Calculated properties

formula	system	method	remark	result
the gas-phase reaction MoCl4(PMe3)2 + SiH4 → MoHCl3(PMe3)2 + SiH3Cl	-	transition-state theory on ωB97M-V//PBE0-D3(BJ)	not checked against measurements; oxidative addition wasn't searched	decadic logarithm of the rate per molecule (s⁻¹) at T = 200 °C with 100 Pa of the co-reactant -14.5; decadic logarithm of the rate per molecule (s⁻¹) at T = 300 °C with 100 Pa of the co-reactant -11.8; decadic logarithm of the rate per molecule (s⁻¹) at T = 400 °C with 100 Pa of the co-reactant -9.8
gas-phase DEA reaction MoBr3 + e⁻ → MoBr2 + Br⁻	-	CCSD(T)//ωB97X-D3(BJ)	not checked against measurements	E_th (thermochemical, 0 K) 0.02 eV
bare Pt(111)	one impact of a neutral 6.8 eV Xe atom, incident at 45° from the normal, on a line that passes 1.08 Å from Pt at the top and 1.87 Å from Pt at the top, slab at 0 K, depths below the host's highest atom, negative above it	r2SCAN molecular dynamics	one trajectory, not a mean	slab kinetic energy at 1.3 fs 0.00 eV; slab kinetic energy at 24 fs 0.00 eV; slab kinetic energy at 44.4 fs 0.00 eV; slab kinetic energy at 64.8 fs 0.00 eV; slab kinetic energy at 85.7 fs 0.02 eV; slab kinetic energy at 108.3 fs 0.21 eV
gas-phase silylation WH2Cp2 + SiH4 → WH(SiH3)Cp2 + H2	-	ωB97M-V//ωB97X-D3(BJ)	not checked against measurements	enthalpy change from reactants to products at 298 K -20.2 kJ mol⁻¹; reaction Gibbs energy Δ_rG at 100 °C and 1 bar -11.1 kJ mol⁻¹; reaction Gibbs energy Δ_rG at 200 °C and 1 bar -8.9 kJ mol⁻¹; reaction Gibbs energy Δ_rG at 300 °C and 1 bar -7.0 kJ mol⁻¹; reaction Gibbs energy Δ_rG at 400 °C and 1 bar -5.3 kJ mol⁻¹